Calculated properties

When monoclinic Ca2Zr3O8 (calcium zirconium oxide) (space group C2/m) is calculated with LDA, the V/N is 13.7 Å³ per atom.
We ran HSE on orthorhombic intermetallic MoRuRhPt (space group Pmmm) and found that its V/N is 14.1 Å³ per atom.